First-principles data

atomic Si adsorbed on Si-terminated CoSi2(111) precovered with 16.1 Si per nm², surface cell area 1.49 nm² by RPBE//rev-vdW-DF2 (remark: the same calculation in rev-vdW-DF2 missed its lab check on clean surfaces) -> formation energy (reference species: SiH4(g), H2(g)) 0.42 eV